First-principles data

[Boltzmann equation in r2SCAN+U] cesium copper oxide CsCuO₂ (Cmcm), temperature: 300: Tr(κph)/3 at 300 K from the phonon Boltzmann equation at the r2SCAN+U level = 4.67 W/mK, κ_lat along the lowest-conductivity axis (T = 300 K, BTE, r²SCAN+U) = 1.13 W/mK, lattice thermal conductivity anisotropy κ_max/κ_min at 300 K (r2SCAN+U, BTE) = 10.29, mean phonon Γ/ω at 300 K (r2SCAN+U BTE) = 4.08 %, relative contribution of phonon coherences to the lattice thermal conductivity at 300 K (BTE, r2SCAN+U) = 6.04 %
[Boltzmann equation in r2SCAN+U] copper beryllium oxide CuBeO₂ (P4₂/mmc), temperature: 300, grain: 20 (remark: without scattering by spins): Tr(κph)/3 at 300 K from the phonon Boltzmann equation at the r2SCAN+U level = 70.65 W/mK, κ_lat along the lowest-conductivity axis (T = 300 K, BTE, r²SCAN+U) = 44.19 W/mK, lattice thermal conductivity anisotropy κ_max/κ_min at 300 K (r2SCAN+U, BTE) = 1.90, average κ_lat (r2SCAN+U, 300 K, grain size 20 nm) = 18.9 W/mK
[Boltzmann equation in r2SCAN+U] potassium thallium copper oxide KTl₃Cu₄O₄ (Cm), temperature: 300: Tr(κph)/3 at 300 K from the phonon Boltzmann equation at the r2SCAN+U level = 0.59 W/mK, κ_lat along the lowest-conductivity axis (T = 300 K, BTE, r²SCAN+U) = 0.49 W/mK, lattice thermal conductivity anisotropy κ_max/κ_min at 300 K (r2SCAN+U, BTE) = 1.33, mean phonon Γ/ω at 300 K (r2SCAN+U BTE) = 6.51 %, relative contribution of phonon coherences to the lattice thermal conductivity at 300 K (BTE, r2SCAN+U) = 30.60 %
[Boltzmann equation in r2SCAN+U] calcium cobalt oxide CaCo₅O₁₀ (C2/c), temperature: 300 (remark: without scattering by spins): Tr(κph)/3 at 300 K from the phonon Boltzmann equation at the r2SCAN+U level = 24.61 W/mK, r2SCAN+U phonon thermal conductivity at 300 K in the direction of poorest heat conduction = 2.12 W/mK, lattice thermal conductivity anisotropy κ_max/κ_min at 300 K (r2SCAN+U) = 19.4
[Boltzmann equation in r2SCAN+U] beryllium manganese oxide BeMnO₂ (I-42d), temperature: 300, grain: 20 (remark: without scattering by spins): Tr(κph)/3 at 300 K from the phonon Boltzmann equation at the r2SCAN+U level = 22.83 W/mK, κ_lat along the lowest-conductivity axis (T = 300 K, BTE, r²SCAN+U) = 19.66 W/mK, lattice thermal conductivity anisotropy κ_max/κ_min at 300 K (r2SCAN+U, BTE) = 1.24, average κ_lat (r2SCAN+U, 300 K, grain size 20 nm) = 6.5 W/mK
[Boltzmann equation in r2SCAN+U] CsCoGe2O6 (P-31m), temperature: 300: Tr(κph)/3 at 300 K from the phonon Boltzmann equation at the r2SCAN+U level = 13.64 W/mK, mean relative phonon linewidth at 300 K (r2SCAN+U) = 1.1 %, relative contribution of phonon coherences to the lattice thermal conductivity at 300 K (BTE, r2SCAN+U) = 2.77 %
[Boltzmann equation in r2SCAN+U+rVV10] V2O3F2 (C2/m), temperature: 300 (remark: without scattering by spins): Tr(κph)/3 at 300 K from the phonon Boltzmann equation at the r2SCAN+U level = 5.48 W/mK, smallest principal value of the r2SCAN+U+vdW lattice thermal conductivity tensor at 300 K = 1.42 W/mK, lattice thermal conductivity anisotropy κ_max/κ_min at 300 K (r2SCAN+U, BTE) = 7.49
[Boltzmann equation in r2SCAN+U] barium copper oxide BaCu₂O₄ (P4/mnc), temperature: 300: Tr(κph)/3 at 300 K from the phonon Boltzmann equation at the r2SCAN+U level = 11.29 W/mK, r2SCAN+U phonon thermal conductivity at 300 K in the direction of poorest heat conduction = 3.23 W/mK, lattice thermal conductivity anisotropy κ_max/κ_min at 300 K (r2SCAN+U) = 8.5, mean relative phonon linewidth at 300 K (r2SCAN+U) = 2.3 %, relative contribution of phonon coherences to the lattice thermal conductivity at 300 K (BTE, r2SCAN+U) = 5.05 %
[Boltzmann equation in r2SCAN+U] Ba2ZnMoO6 (Fm-3m), temperature: 300: Tr(κph)/3 at 300 K from the phonon Boltzmann equation at the r2SCAN+U level = 4.29 W/mK, κ_lat along the lowest-conductivity axis (T = 300 K, BTE, r²SCAN+U) = 4.29 W/mK, lattice thermal conductivity anisotropy κ_max/κ_min at 300 K (r2SCAN+U, BTE) = 1.00, mean phonon Γ/ω at 300 K (r2SCAN+U BTE) = 2.63 %, relative contribution of phonon coherences to the lattice thermal conductivity at 300 K (BTE, r2SCAN+U) = 8.06 %
[Boltzmann equation in r2SCAN+U] FeAuO2 (R-3m), temperature: 300, grain: 50 (remark: without scattering by spins): Tr(κph)/3 at 300 K from the phonon Boltzmann equation at the r2SCAN+U level = 21.71 W/mK, κ_lat along the lowest-conductivity axis (T = 300 K, BTE, r²SCAN+U) = 16.75 W/mK, lattice thermal conductivity anisotropy κ_max/κ_min at 300 K (r2SCAN+U, BTE) = 1.89, average κ_lat (r2SCAN+U, 300 K, grain size 50 nm) = 9.1 W/mK
[Boltzmann equation in r2SCAN+U] sodium nickel oxide NaNi₃O₆ (C2/m), temperature: 300 (remark: without scattering by spins): Tr(κph)/3 at 300 K from the phonon Boltzmann equation at the r2SCAN+U level = 13.85 W/mK, r2SCAN+U phonon thermal conductivity at 300 K in the direction of poorest heat conduction = 1.68 W/mK, lattice thermal conductivity anisotropy κ_max/κ_min at 300 K (r2SCAN+U) = 11.9
[Boltzmann equation in r2SCAN+U] BeNiO2 (P3m1), temperature: 300, grain: 20 (remark: without scattering by spins): Tr(κph)/3 at 300 K from the phonon Boltzmann equation at the r2SCAN+U level = 13.54 W/mK, κ_lat along the lowest-conductivity axis (T = 300 K, BTE, r²SCAN+U) = 12.37 W/mK, lattice thermal conductivity anisotropy κ_max/κ_min at 300 K (r2SCAN+U, BTE) = 1.14, average κ_lat (r2SCAN+U, 300 K, grain size 20 nm) = 6.7 W/mK
[Boltzmann equation in r2SCAN+U] KNi2CoO6 (C2/m), temperature: 300: Tr(κph)/3 at 300 K from the phonon Boltzmann equation at the r2SCAN+U level = 36.36 W/mK, r2SCAN+U phonon thermal conductivity at 300 K in the direction of poorest heat conduction = 2.06 W/mK, lattice thermal conductivity anisotropy κ_max/κ_min at 300 K (r2SCAN+U) = 27.4, mean relative phonon linewidth at 300 K (r2SCAN+U) = 0.7 %, relative contribution of phonon coherences to the lattice thermal conductivity at 300 K (BTE, r2SCAN+U) = 1.66 %
[Boltzmann equation in r2SCAN+U] potassium copper oxide KCuO₂ (Cmcm), temperature: 300: Tr(κph)/3 at 300 K from the phonon Boltzmann equation at the r2SCAN+U level = 6.23 W/mK, r2SCAN+U phonon thermal conductivity at 300 K in the direction of poorest heat conduction = 2.08 W/mK, lattice thermal conductivity anisotropy κ_max/κ_min at 300 K (r2SCAN+U) = 6.4, mean relative phonon linewidth at 300 K (r2SCAN+U) = 2.5 %, relative contribution of phonon coherences to the lattice thermal conductivity at 300 K (BTE, r2SCAN+U) = 4.11 %
[Boltzmann equation in r2SCAN+U] murdochite (PbCu₆O₈), temperature: 300, grain: 50 (remark: without scattering by spins): Tr(κph)/3 at 300 K from the phonon Boltzmann equation at the r2SCAN+U level = 15.59 W/mK, κ_lat along the lowest-conductivity axis (T = 300 K, BTE, r²SCAN+U) = 15.59 W/mK, lattice thermal conductivity anisotropy κ_max/κ_min at 300 K (r2SCAN+U, BTE) = 1.00, average κ_lat (r2SCAN+U, 300 K, grain size 50 nm) = 5.9 W/mK
[Boltzmann equation in r2SCAN+U] 3R-CuAlO₂, temperature: 300, grain: 20: Tr(κph)/3 at 300 K from the phonon Boltzmann equation at the r2SCAN+U level = 59.19 W/mK, κ_lat along the lowest-conductivity axis (T = 300 K, BTE, r²SCAN+U) = 55.24 W/mK, lattice thermal conductivity anisotropy κ_max/κ_min at 300 K (r2SCAN+U, BTE) = 1.21, mean phonon Γ/ω at 300 K (r2SCAN+U BTE) = 1.93 %, relative contribution of phonon coherences to the lattice thermal conductivity at 300 K (BTE, r2SCAN+U) = 0.28 %, average κ_lat (r2SCAN+U, 300 K, grain size 20 nm) = 16.5 W/mK; vs observed: thermal conductivity = 3.5 W/(m K) (delafossite, 298 K)
[Boltzmann equation in r2SCAN+U+rVV10] vanadium oxide V₂O₅ (P2₁/m), temperature: 300: Tr(κph)/3 at 300 K from the phonon Boltzmann equation at the r2SCAN+U level = 5.20 W/mK, average phonon linewidth-to-frequency ratio at 300 K from r2SCAN+U+vdW = 2.8 %, relative contribution of phonon coherences to the lattice thermal conductivity at 300 K (BTE, r2SCAN+U) = 11.00 %; vs observed: V2O5 (Pmmn): thermal conductivity = 4.4 W/(m K) (298 K)
[Boltzmann equation in r2SCAN+U] Ni2 O12 Rb2 S3 (P2₁3), temperature: 300 (remark: without scattering by spins): Tr(κph)/3 at 300 K from the phonon Boltzmann equation at the r2SCAN+U level = 1.26 W/mK, κ_lat along the lowest-conductivity axis (T = 300 K, BTE, r²SCAN+U) = 1.26 W/mK
[Boltzmann equation in r2SCAN+U] platinum titanium oxide PtTi₃O₈ (P-42₁m), temperature: 300: Tr(κph)/3 at 300 K from the phonon Boltzmann equation at the r2SCAN+U level = 6.92 W/mK, r2SCAN+U phonon thermal conductivity at 300 K in the direction of poorest heat conduction = 3.60 W/mK, lattice thermal conductivity anisotropy κ_max/κ_min at 300 K (r2SCAN+U) = 2.4, mean relative phonon linewidth at 300 K (r2SCAN+U) = 3.2 %, relative contribution of phonon coherences to the lattice thermal conductivity at 300 K (BTE, r2SCAN+U) = 12.74 %
[Boltzmann equation in r2SCAN+U] Ag2BiNi2V3O12 (I41/acd), temperature: 300 (remark: without scattering by spins): Tr(κph)/3 at 300 K from the phonon Boltzmann equation at the r2SCAN+U level = 1.08 W/mK, κ_lat along the lowest-conductivity axis (T = 300 K, BTE, r²SCAN+U) = 1.06 W/mK, lattice thermal conductivity anisotropy κ_max/κ_min at 300 K (r2SCAN+U, BTE) = 1.03
[Boltzmann equation in r2SCAN+U] silver copper oxide AgCu₃O₂ (I4₁32), temperature: 300: Tr(κph)/3 at 300 K from the phonon Boltzmann equation at the r2SCAN+U level = 1.54 W/mK, κ_lat along the lowest-conductivity axis (T = 300 K, BTE, r²SCAN+U) = 1.54 W/mK, lattice thermal conductivity anisotropy κ_max/κ_min at 300 K (r2SCAN+U, BTE) = 1.00, mean phonon Γ/ω at 300 K (r2SCAN+U BTE) = 5.35 %, relative contribution of phonon coherences to the lattice thermal conductivity at 300 K (BTE, r2SCAN+U) = 27.24 %
[Boltzmann equation in r2SCAN+U] lithium thallium iron oxide LiTlFe₄O₈ (F-43m), temperature: 300, grain: 50 (remark: without scattering by spins): Tr(κph)/3 at 300 K from the phonon Boltzmann equation at the r2SCAN+U level = 6.82 W/mK, κ_lat along the lowest-conductivity axis (T = 300 K, BTE, r²SCAN+U) = 6.82 W/mK, lattice thermal conductivity anisotropy κ_max/κ_min at 300 K (r2SCAN+U, BTE) = 1.00, average κ_lat (r2SCAN+U, 300 K, grain size 50 nm) = 3.6 W/mK
[Boltzmann equation in r2SCAN+U] calcium vanadium oxide Ca₄VO₅ (I4/m), temperature: 300 (remark: without scattering by spins): Tr(κph)/3 at 300 K from the phonon Boltzmann equation at the r2SCAN+U level = 17.12 W/mK, κ_lat along the lowest-conductivity axis (T = 300 K, BTE, r²SCAN+U) = 16.95 W/mK, lattice thermal conductivity anisotropy κ_max/κ_min at 300 K (r2SCAN+U, BTE) = 1.03
[Boltzmann equation in r2SCAN+U] Cs1 Na1 O12 Si4 V2 (C2/m), temperature: 300 (remark: without scattering by spins): Tr(κph)/3 at 300 K from the phonon Boltzmann equation at the r2SCAN+U level = 11.66 W/mK, r2SCAN+U phonon thermal conductivity at 300 K in the direction of poorest heat conduction = 1.50 W/mK, lattice thermal conductivity anisotropy κ_max/κ_min at 300 K (r2SCAN+U) = 11.6